Q: What does AFQMC give for strontium calcium oxide (SrCaO2) [P4/mmm, tetragonal]?
A: The cohesive energy is 5.317 eV/atom.

Task: estimate the AFQMC result for AgGaPH [P3m1].
Answer: cohesive energy 2.821 eV/atom

Task: estimate the AFQMC result for CaTlSeBr [R3m, rhombohedral].
Answer: cohesive energy 3.663 eV/atom

Q: What does AFQMC give for AgInGeO4 [I-4, tetragonal]?
A: The cohesive energy is 4.334 eV/atom.

In the lab, SiS2 (Ibam) shows a cohesive energy of 4.21 eV per atom (heats of formation).
Q: What does AFQMC give for CdI2-type silicon disulfide?
A: The cohesive energy is 4.268 eV/atom.

Q: What does AFQMC give for GaSn3C3N [Pm, monoclinic]?
A: The cohesive energy is 4.671 eV/atom.

Q: What does AFQMC give for Li2TlPO4 [I-42m]?
A: The cohesive energy is 4.688 eV/atom.

Experimentally, AlAs (F-43m) has a cohesive energy of 178 kcal/mol.
Q: What does AFQMC give for wurtzite AlAs [P63mc]?
A: The cohesive energy is 3.900 eV/atom.

Q: What does AFQMC give for B5N4P [I-4]?
A: The cohesive energy is 6.128 eV/atom.

Task: estimate the AFQMC result for AsSeCl [C2/m, monoclinic].
Answer: cohesive energy 2.679 eV/atom

Q: What does AFQMC give for SiH3Cl (monochlorosilane) [Pmn21, orthorhombic]?
A: The cohesive energy is 3.022 eV/atom.

Task: estimate the AFQMC result for Be2C3 [Pnnm].
Answer: cohesive energy 5.625 eV/atom

In the lab, SiC (phase not stated) shows a cohesive energy of 6.15 eV per atom.
Task: estimate the AFQMC result for SiC [P42/mnm].
Answer: cohesive energy 6.383 eV/atom

Task: estimate the AFQMC result for lithium zinc nitride (Li4ZnN2) [R-3m, rhombohedral].
Answer: cohesive energy 2.984 eV/atom

Q: What does AFQMC give for CaAsH [P21/m, monoclinic]?
A: The cohesive energy is 3.128 eV/atom.

Task: estimate the AFQMC result for B5P2AsBi2 [C2].
Answer: cohesive energy 4.373 eV/atom

Measurements on KH (Fm-3m) find a cohesive energy of 1.89 eV per atom.
Task: estimate the AFQMC result for CsCl-type potassium hydride.
Answer: cohesive energy 1.825 eV/atom

Task: estimate the AFQMC result for Sr2H2BrI [P4mm].
Answer: cohesive energy 3.291 eV/atom

Q: What does AFQMC give for InAlSeS [P3m1, trigonal]?
A: The cohesive energy is 3.728 eV/atom.

Task: estimate the AFQMC result for NaLiTeO4 [I-4].
Answer: cohesive energy 3.800 eV/atom

Q: What does AFQMC give for RbAlO2 (rubidium aluminate) [I-42d, tetragonal]?
A: The cohesive energy is 5.306 eV/atom.

Q: What does AFQMC give for calcium gold arsenide (Ca2AuAs) [Fm-3m, cubic]?
A: The cohesive energy is 3.472 eV/atom.

Experiment gives GaAs (zincblende, F-43m) a cohesive energy of 3.36 eV per atom.
Task: estimate the AFQMC result for wurtzite GaAs [P63mc].
Answer: cohesive energy 3.386 eV/atom

Q: What does AFQMC give for Na2TeO4 (sodium tellurate) [I-42m, tetragonal]?
A: The cohesive energy is 3.672 eV/atom.